hybrid DFT (HSE06) run on Sr2In3Bi2 (space group C2/m), (100) surface, 16.8 Å film (remark: doubtful: it includes the strain energy of another functional's geometry) finished: surface energy = 0.4 J/m²
hybrid DFT (HSE06) run on Ag3Zn4Al4 (space group P-1), (100) surface, 9.4 Å film (remark: doubtful: it includes the strain energy of another functional's geometry) finished: surface energy = 1.0 J/m²
hybrid DFT (HSE06) run on CuIr₂La₂ (space group Immm), (100) facet, 8.6 Å thick (remark: doubtful: it includes the strain energy of another functional's geometry) finished: surface energy = 1.1 J/m²
DFT (r2SCAN) run on Y₅CN₄ (space group R3̄m), (112̄0) facet, 6.9 Å thick finished: surface energy = 2.1 J/m²
PET-MAD-S 1.6 (machine-learned potential) run on Mo₂Ta₃ (space group I4/mmm), (110) facet, 4.5 Å thick finished: surface energy = 2.8 J/m²
PET-OMAD-S (machine-learned potential) run on AgCl (space group R3m), (112̄0) facet, 6.3 Å thick finished: surface energy = 0.1 J/m²
hybrid DFT (HSE06) run on Mn₄WNb₅ (space group P4/mmm), (110) facet, 6.5 Å thick (remark: doubtful: it includes the strain energy of another functional's geometry) finished: surface energy = 1.3 J/m²
LDA+U run on VCa₂O₄ (space group Pbam), (010) facet, 13.7 Å thick (remark: doubtful: it includes the strain energy of another functional's geometry) finished: surface energy = 1.6 J/m²